Calculated properties

We ran SevenNet-0+D3(BJ) (machine-learned potential) on the (010) surface of K2Ti2O5 in C2/m (3.8 Å film) and found that its surface energy is 0.68 J/m2.